DFT results

Calculations on CsK3Cl4 (space group Cmmm) with r2SCAN+D4 yield a formation energy of -2.2 eV per atom.
Calculations on GaAl2Sb3 (space group P3m1, #156) with GGA-PBEsol yield a formation energy of -0.1 eV per atom.
With DFT-LDA, we obtain for ZrTa2Ru (space group P4mm, #99) a formation energy of -0.2 eV per atom.
Calculations on Zr2AlSi2 (space group Immm) with r2SCAN+SOC yield a formation energy of -0.8 eV per atom.
Calculations on ordered Ta0.8Nb0.2N (space group P-6m2, #187) with r2SCAN+SOC yield a formation energy of -1.3 eV per atom.
Calculations on HfTe (space group P-6m2, #187) with optB88-vdW yield a formation energy of -0.7 eV per atom.
Calculations on SrSiSO6 (space group P312, #149) with BEEF-vdW yield a formation energy of -2.0 eV per atom.
With GGA-PBEsol, we obtain for KSrZr2O6 (space group P4/mmm, #123) a formation energy of -2.9 eV per atom.